DFT results

KMn3O6 (Cmcm) by r2SCAN => formation enthalpy -2.08 eV per atom
InMnY (Imma), double counting: fixed, kelvin: 600 by PBEsol+DMFT at 600 K with a fixed double counting => proportion of states on the magnetic ions at the poorer edge of the DMFT band gap, defined as 0 if the gap is absent or set by a broad band 0.0 %
YAuO2 (R-3m) by r2SCAN => net magnetization 0.00 Bohr magnetons per atom
AuO4P (C2/c) by HSE06 => calculated Eg^dir 3.56 eV